A neutral Mn antisite on the Au site in AuMn intermetallic (space group Pm-3m, #221) (Mn-rich environment, 32 atoms per supercell) was studied in MACE-MPA-0 (machine-learned potential) (remark: doubtful), where its defect formation energy equals 1.0 eV.
Within DFT-PBEsol, a neutral S self-interstitial in Zn3S2Se (space group I-4m2, #119) (30-atom supercell at -1.5% equibiaxial strain parallel to (001), pure elements as reservoirs) is found to have a defect formation energy of 2.1 eV.
Within MACE-MPA-0 (machine-learned potential), a neutral O interstitial defect in 2H-niobium diselenide (space group P63/mmc, #194) (Nb-rich environment, 24 atoms per supercell) (remark: doubtful: it includes the strain energy of another functional's geometry) is found to have a defect formation energy of -0.8 eV.
A neutral Sb antisite on the As site in Sb2AsS2 (space group C2/m, #12) (supercell size: 30 atoms, reference: pure elements) was studied in DFT-r2SCAN, where its defect formation energy equals 0.2 eV.
A neutral vacancy on the Pt sublattice (next to 11 Pt and 1 Ti) in TiPt8 intermetallic (space group I4/mmm, #139) (Pt-rich environment, 27 atoms per supercell) was studied in PET-OMat-S (machine-learned potential), where its defect formation energy equals 1.5 eV.
Within DFT-PBE, a neutral vacancy on the Hf sublattice in ordered Hf0.5Zr0.5Si (space group Pmn21, #31) (supercell size: 32 atoms, reference: pure elements) (remark: doubtful: it includes the strain energy of another functional's geometry) is found to have a defect formation energy of 3.6 eV.
A neutral Ge self-interstitial in Sn2GeSi9 (space group P31m, #157) (supercell size: 36 atoms, reference: pure elements) was studied in DFT-r2SCAN (remark: doubtful), where its defect formation energy equals 3.1 eV.
Within MACE-MPA-0 (machine-learned potential), a neutral vacancy on the Ge sublattice (site 3 of 5) in Ge5Sn (space group P3m1, #156) (Sn-rich environment, 24 atoms per supercell) is found to have a defect formation energy of 1.7 eV.
Within DFT-PBEsol, a neutral Si vacancy (14-fold site) in HfTiSi4 (space group F222) (36-atom cell, from the pure elements) is found to have a defect formation energy of 2.6 eV.
Within PET-OMat-S (machine-learned potential), a neutral Fe antisite on the Si site in Fe3Si (triiron silicide) (space group Fm-3m, #225) (Fe-rich environment, 32 atoms per supercell) is found to have a defect formation energy of 0.3 eV.
Within DFT-PBE, a neutral vacancy on the Zr sublattice (site 3 of 4) in HfZr4C2N3 (space group Cm, #8) (supercell size: 30 atoms, reference: pure elements) is found to have a defect formation energy of 4.5 eV.
Within DFT-PBEsol, a neutral vacancy on the Cu sublattice (8-fold site) in BaCu3Ga4 intermetallic (space group P4/mmm, #123) (supercell size: 32 atoms, reference: pure elements) (remark: doubtful: it includes the strain energy of another functional's geometry) is found to have a defect formation energy of 0.9 eV.
Within DFT-r2SCAN, a neutral Li interstitial defect in ordered Sn0.2Si0.8C (space group R3m, #160) (supercell size: 30 atoms, reference: pure elements) (remark: doubtful: it includes the strain energy of another functional's geometry) is found to have a defect formation energy of 2.1 eV.
A neutral vacancy on the Ti sublattice (site 3 of 3) in Ti3MoAl8 intermetallic (space group Amm2, #38) (supercell size: 36 atoms, reference: pure elements) was studied in PET-OMat-S (machine-learned potential), where its defect formation energy equals 1.5 eV.
A neutral O interstitial in RuGe (space group Pm-3m) (32-atom cell, Ru-rich) was studied in DFT (LDA) (remark: doubtful: it includes the strain energy of another functional's geometry), where its defect formation energy equals 0.6 eV.
A neutral vacancy on the S sublattice (site 2 of 3) in MnNiP2S6 (space group C2, #5) (supercell size: 30 atoms, reference: pure elements) was studied in rev-vdW-DF2, where its defect formation energy equals 1.2 eV.